DFT results

[r2SCAN meta-GGA] Ag3PSe4 (Pmn2_1), under biaxial strain of +1.6% in the (100) plane, other dimensions fixed: me* = 0.17 m0
[r2SCAN meta-GGA] SrCaNI (P-6m2): me* = 0.67 m0
[rev-vdW-DF2] Zr2SOH2Br2 (Pm): me* = 1.73 m0
[DFT-LDA] C5FeS5 (C2/c): me* = 3.31 m0